Calculated properties

PBEsol predicts that Ta4O [C2/m] has an E_f of -0.75 eV/atom.
r2SCAN predicts that BeTbGe [P6₃/mmc] has an E_f of -0.76 eV/atom.
r2SCAN predicts that Na₃Ge [P4₂/mnm] has an E_f of -0.07 eV/atom.
r2SCAN gives Cu₄Si₂SeS₅ [P1] an E_f of -0.52 eV/atom.
r2SCAN+rVV10 gives V₆SiAs [F4₁32] an E_f of -0.54 eV/atom.
r2SCAN+rVV10 predicts that HgPo [P42/mnm] has an E_f of 0.03 eV/atom.
HSE06 predicts that KTmO2 [R-3m] has an E_f of -2.89 eV/atom.
r2SCAN gives Nb₂BAs [P6₃/mmc] an E_f of -0.81 eV/atom.